Simulation summary

Q: What does DFT-HSE06 give for AsMgP (I2₁2₁2₁, No. 24) ((1,1) superlattice)?
A: The average bond length from P to its 4 closest atoms is 2.451 angstrom.

Task: estimate the DFT-r2SCAN result for BiNb₂O₈Sb (Cm, No. 8) ((2,2) superlattice).
Answer: formation enthalpy -2.3 eV atom⁻¹

Q: What does WC give for BaSrMg₂O₈ (barium strontium magnesium oxide) (C2, No. 5) ((1,1) superlattice)?
A: The calculated band-gap energy is 2.4 eV.

Q: What does DFT-r2SCAN give for GePtSi (P4/mmm, No. 123) ((2,2) superlattice)?
A: The DOS near EF (about ±0.4 eV) is 0.325 states/eV per atom.

Task: estimate the TM result for AgRuRh₂Co₂ intermetallic (Pm, No. 6) ((2,2) superlattice) (remark: doubtful: it includes the strain energy of another functional's geometry).
Answer: formation enthalpy 0.2 eV atom⁻¹

Task: estimate the PBEsol+DMFT result for Co₂Cu intermetallic (I4/mmm, No. 139).
Answer: largest persistent d-electron local moment in the paramagnet 0.838 μB, highest instantaneous on-site magnetic moment of the d electrons 1.611 μB and mass enhancement m*/m 2.413

Task: estimate the DFT-PBEsol result for Cu2Sn (Pnma).
Answer: DOS near EF (about ±0.4 eV) 0.307 states/eV per atom

Task: estimate the PBEsol+DMFT result for RuSn2 (I4/mcm).
Answer: largest persistent d-electron local moment in the paramagnet 0.119 μB, highest instantaneous on-site magnetic moment of the d electrons 1.455 μB and mass enhancement m*/m 1.139

Task: estimate the DFT-PBEsol result for LiHg2InSe2S2 (P-4) (2 + 2 superlattice).
Answer: formation enthalpy -0.6 eV atom⁻¹

Task: estimate the DFT-PBEsol result for C₂GaGeMn₂Zr₂ (P3m1, No. 156) ((2,2) superlattice).
Answer: ρ 7.124 g cm⁻³, avg. NN distance rNN 2.242 angstrom, a-axis lattice constant 3.130 angstrom, unit cell dimension c 25.20 angstrom, average bond length from Ga to its 6 closest atoms 2.787 angstrom and average bond length from Ge to its 6 closest atoms 2.705 angstrom

Q: What does DFT-PBEsol give for CdHgSeS (R3m) (1 + 1 superlattice)?
A: The calculated band-gap energy is 0.0 eV.

Task: estimate the MACE-MPA-0 (machine-learned potential) result for Gd₃InO (gadolinium indium oxide) (Pm3̄m, No. 221).
Answer: formation enthalpy -1.5 eV atom⁻¹